Calculated properties

With r2SCAN, we obtain for KZn2HP2O8 (space group #2) a K0 of 45 GPa.
Calculations on NaCaVO4 (space group Cmcm) with r2SCAN yield a K0 of 80 GPa.
With r2SCAN+rVV10, we obtain for Sc2Se3 (space group #70) a K0 of 54 GPa.
Calculations on η-Co3W3N with r2SCAN yield a K0 of 298 GPa.
Calculations on TaAsTe (space group Immm) with r2SCAN+rVV10 yield a K0 of 109 GPa.
Calculations on VLi2F6 (space group #136) with r2SCAN+U yield a K0 of 57 GPa.
Calculations on ordered TeBrCl (space group #1) with r2SCAN+rVV10 yield a K0 of 14 GPa.
Calculations on Cu2AgF6 (space group #12) with r2SCAN+U yield a K0 of 67 GPa.